Computed values

Task: estimate the PBEsol ΔSCF on r²SCAN+rVV10 geometries result for a surface Cu atom (bonded to 9 Cu, and to I of the adsorbate; level with the adsorbate-free surface's top heavy atom; one of 2 alike) beside intact adsorbed CH3I on clean Cu(111) (coverage = 1.14/nm2) (remark: its lab check passed, but had no case like this).
Answer: core-level Cu 2p3/2 binding energy (from the Fermi level, calibrated to one measured line) 932.69 eV and core-level Cu 2p3/2 binding-energy shift (relative to the substrate's own line) -0.12 eV

Q: What does rev-vdW-DF2 on r²SCAN+rVV10 geometries give for the reaction Si-O + HF → Si-F + H-O of one molecule with one Si-O bond in amorphous Si36F8O68 representing fluorosilicate glass (SiOF) with 7 at.% F (for one representative 1.62 Å Si–O bond, attacked Si coordinated by 4 O, leaving O by 2 Si, Si–O–Si angle 150°) (remark: not checked against measurements; the glass is a bond-switching model)?
A: The energy of the molecule beside the bond before it reacts (relative to the free gas and the empty glass) is -0.22 eV.